DFT results

clean (-111)-oriented monoclinic ZrO2 surface, C atom (in C3H8N; bonded to 3 H and N) of the adsorbed product of the step Hf(NEtMe)4 → Hf(NEtMe)3* + NEtMe*, adsorption density 0.75 nm⁻² / r2SCAN ΔSCF on r2SCAN+rVV10 geometries (remark: its lab check passed, but had no case like this; the product may have lower forms) / core-level C 1s binding energy (from the vacuum level of the adsorbate-free surface, calibrated to one measured line): 290.05 eV
Mo(110) (clean surface), C atom (bonded to F and 2 C, and to Mo of the surface) of intact adsorbed hexafluorobutadiene, adsorption density 0.89 nm⁻² / r2SCAN ΔSCF on r2SCAN+rVV10 geometries (remark: its lab check passed, but had no case like this; at best metastable, as a reacted form is lower) / core-level C 1s binding energy (from the Fermi level, calibrated to one measured line): 285.98 eV
SiO2(101) (α-cristobalite, single SiOH: 4.9 nm⁻²), C atom (in C4H13HfN2O; bonded to 3 H and N; C-N 1.47 Å; one of 3 alike) of the adsorbed product of the step O-Hf(C5H5)(NMe2)2* + H2O → O-Hf(NMe2)2(OH)* + CpH (earlier: HfCp(NMe2)3 binds at O-H and loses NMe2 as HNMe2), adsorption density 0.61 nm⁻² / r2SCAN ΔSCF on r2SCAN+rVV10 geometries (remark: its lab check passed, but had no case like this; the product may have lower forms) / core-level C 1s binding energy (from the vacuum level of the adsorbate-free surface, calibrated to one measured line): 290.99 eV
W(110) (clean surface), C atom (in C2H5O; bonded to 2 H, O and C) of reacted Si(OEt)4 (split into C6H15O3Si (on W) and C2H5O (on W)), adsorption density 0.88 nm⁻² / RPBE ΔSCF on r2SCAN+rVV10 geometries (remark: its lab check passed, but had no case like this; other products may be lower) / core-level C 1s binding energy (from the Fermi level, calibrated to one measured line): 286.32 eV
anatase TiO2(001) hydroxylated to 4.7 terminal OH groups/nm², C atom (in C5H16NSi, which has no bond to the surface; bonded to 3 H and N; one of 2 alike) of reacted SiMe3(NMe2) (turned into C5H16NSi (with H from the slab, with no bond to the surface)), adsorption density 0.78 nm⁻² / r2SCAN ΔSCF on r2SCAN+rVV10 geometries (remark: its lab check passed, but had no case like this; the real surface's full reconstruction is left out; other products may be lower) / core-level C 1s binding energy (from the vacuum level of the adsorbate-free surface, calibrated to one measured line): 292.12 eV
hydroxylated α-Al2O3(0001), with 15.3 bridging OH per nm², C atom (in C7H9Ru; bonded to 3 C and Ru) of the adsorbed product of the step O-H* + Ru(EtCp)2 → O-Ru(EtCp)* + EtCpH, coverage 0.73 per nm² / HSE06 ΔSCF on r2SCAN+rVV10 geometries (remark: its lab check passed, but had no case like this; the product may have lower forms) / core-level C 1s binding energy (from the vacuum level of the adsorbate-free surface, calibrated to one measured line): 289.03 eV
hydroxylated monoclinic HfO2 (-111) facet with 2.3 terminal OH and 2.3 μ-OH groups per nm², C atom (bonded to 2 H and 2 C; one of 2 alike) of intact adsorbed BuOH, adsorption density 0.76 nm⁻² / PBEsol ΔSCF on r2SCAN+rVV10 geometries (remark: its lab check passed, but had no case like this) / core-level C 1s binding energy (from the vacuum level of the adsorbate-free surface, calibrated to one measured line): 290.47 eV
clean TaC(100) / PBEsol ΔSCF on r2SCAN+rVV10 geometries (remark: its lab check passed, but had no case like this) / core-level C 1s binding energy (interior line, in the bulk, from the Fermi level, calibrated to one measured line): 283.42 eV
clean (001) face of TiSi2 in the C54 structure, C atom (in C2H6In; bonded to 3 H and In, and to Ti of the surface) of reacted InMe3 (split into C2H6In (on Si and Ti) and CH3 (on Si)), adsorption density 0.64 nm⁻² / RPBE ΔSCF on r2SCAN+rVV10 geometries (remark: its lab check passed, but had no case like this; the thin slab distorts; the surface is metastable, as it has a lower form; other products may be lower) / core-level C 1s binding energy (from the Fermi level, calibrated to one measured line): 283.95 eV
clean RuAl(110), C atom (bonded to 3 H and C) of intact adsorbed acetylacetone (enol), adsorption density 1.00 nm⁻² / r2SCAN ΔSCF on r2SCAN+rVV10 geometries (remark: its lab check passed, but had no case like this) / core-level C 1s binding energy (from the Fermi level, calibrated to one measured line): 284.86 eV
clean amorphous InGaZnO4, C atom (bonded to 3 F and C; C-F 1.33 to 1.34 Å, C-C 1.55 Å) of intact adsorbed hexafluoroacetylacetone (enol), adsorption density 0.86 nm⁻² / HSE06 ΔSCF on r2SCAN+rVV10 geometries (remark: its lab check passed, but had no case like this; one small patch, and a learned potential made the glass; at best metastable, as a reacted form is lower; a bond of the surface opens) / core-level C 1s binding energy (from the vacuum level of the adsorbate-free surface, calibrated to one measured line): 298.01 eV
bare Cu(111), C atom (bonded to 2 O and C) of intact adsorbed EtCOOH, coverage 1.14 per nm² / PBEsol ΔSCF on r2SCAN+rVV10 geometries (remark: its lab check passed, but had no case like this) / core-level C 1s binding energy (from the Fermi level, calibrated to one measured line): 287.67 eV
clean (010)-oriented NiSi surface (Pnma convention, b shorter than a and c), C atom (bonded to 3 H and S) of intact adsorbed MeSH, adsorption density 0.89 nm⁻² / PBEsol ΔSCF on r2SCAN+rVV10 geometries (remark: its lab check passed, but had no case like this; the thin slab distorts; the surface is metastable, as it has a lower form; at best metastable, as a reacted form is lower) / core-level C 1s binding energy (from the Fermi level, calibrated to one measured line): 285.39 eV
AlN(0001), with NH2 on three in four of the top Al atoms and NH3 on the rest, C atom (bonded to 3 H and C; one of 2 alike) of intact adsorbed AlMe2(OiPr), coverage 1.00 per nm² / PBEsol ΔSCF on r2SCAN+rVV10 geometries (remark: its lab check passed, but had no case like this; the slab has an unscreened polarization field; the slab's own field lowers the top's lines by roughly 0.55 eV against the substrate's) / core-level C 1s binding energy (from the vacuum level of the adsorbate-free surface, calibrated to one measured line): 288.82 eV
Si(100)-(2×1), with one OH and one H on each dimer, and every OH on the same side of the row, C atom (in C4F5; bonded to 2 C and F) of reacted hexafluorobutadiene (split into C4F5 (on Si) and F (on Si)), coverage 0.85 per nm² / HSE06 ΔSCF on r2SCAN+rVV10 geometries (remark: its lab check passed, but had no case like this; other products may be lower) / core-level C 1s binding energy (from the vacuum level of the adsorbate-free surface, calibrated to one measured line): 292.31 eV
Ru(0001) slab with an ordered (2×2) overlayer of O adatoms in threefold hcp positions (¼ monolayer), C atom (bonded to 2 H and 2 C) of intact adsorbed (2,4-dimethylpentadienyl)(ethylcyclopentadienyl)ruthenium, adsorption density 0.99 nm⁻² / PBEsol ΔSCF on r2SCAN+rVV10 geometries (remark: its lab check passed, but had no case like this; the hole is probably overscreened in this small cell) / core-level C 1s binding energy (from the Fermi level, calibrated to one measured line): 285.24 eV
bare cubic TaN(100), distorted, C atom (bonded to 2 H, C and S) of intact adsorbed EtSH, coverage 0.65 per nm² / r2SCAN ΔSCF on r2SCAN+rVV10 geometries (remark: its lab check passed, but had no case like this; the thin slab distorts; the surface is metastable, as it has a lower form; the slab is probably too thin, so it may be 0.4 eV off) / core-level C 1s binding energy (from the Fermi level, calibrated to one measured line): 286.31 eV
β-Si3N4(0001) surface with 6.0 NH2 and 6.0 NH groups per nm², C atom (in C6H18N3Sn; bonded to 3 H and N; one of 6 alike) of the adsorbed product of the step N-H* + Sn(NMe2)4 → N-Sn(NMe2)3* + HNMe2, adsorption density 0.67 nm⁻² / r2SCAN ΔSCF on r2SCAN+rVV10 geometries (remark: its lab check passed, but had no case like this; the product may have lower forms) / core-level C 1s binding energy (from the vacuum level of the adsorbate-free surface, calibrated to one measured line): 290.01 eV
Ir(111), with a quarter layer of O in fcc hollows (2×2), C atom (in C14H17Ru; bonded to H, 2 C and Ru; one of 8 alike) of the adsorbed product of the step Ru(EtCp)2 → C14H17Ru* + H* (Ru(EtCp)2 dissociates at a C-H bond of an ethyl's CH3), coverage 0.98 per nm² / PBEsol ΔSCF on r2SCAN+rVV10 geometries (remark: its lab check passed, but had no case like this; the product may have lower forms; the hole is probably overscreened in this small cell; a charge-transfer final state, so the main line may lie higher) / core-level C 1s binding energy (from the Fermi level, calibrated to one measured line): 284.30 eV
gaseous hydridodimethylaluminium (AlHMe2), C atom (bonded to 3 H and Al; one of 2 alike), isolated molecule / r2SCAN ΔSCF on r2SCAN+rVV10 geometries (remark: its lab check passed, but lacked some of these elements) / core-level C 1s binding energy (from the vacuum level, calibrated to one measured line): 289.66 eV / core-level C 1s binding-energy shift (relative to C bonded to 4 H in gaseous CH4): -1.18 eV / initial-state part of the C 1s shift (relative to C bonded to 4 H in gaseous CH4): -0.34 eV / final-state (screening) part of the C 1s shift (relative to C bonded to 4 H in gaseous CH4): -0.84 eV
clean CoSi2(111) surface with Si–Co–Si trilayer termination, C atom (bonded to 2 H, C and S) of intact adsorbed BuSH, adsorption density 0.91 nm⁻² / r2SCAN ΔSCF on r2SCAN+rVV10 geometries (remark: its lab check passed, but had no case like this) / core-level C 1s binding energy (from the Fermi level, calibrated to one measured line): 284.71 eV